Calculated properties

1. K2MgSiTe2Se2 in P-421m: r2SCAN+rVV10 shear modulus 14 GPa, Young's modulus 35 GPa